Calculated properties

HSE06 on r2SCAN geometries predicts that an O atom (bonded to 1 In and 2 Ga; 2.78 Å from the defect) at an O vacancy holding two H (charge 0; as two H on metals; the missing O was bonded to 3 In and 1 Ga; nearest metals Ga at 1.9 Å, In at 2.3 Å, In at 2.4 Å, In at 2.8 Å and In at 3.6 Å) in low-density amorphous structure of InGaZnO<sub>4</sub> at 5.53 grams per cubic centimetre (remark: such values missed their lab check; a learned potential made the glass; includes a lasting rearrangement of the glass) has a ¹⁷O quadrupolar coupling constant C_Q of 5.63 MHz.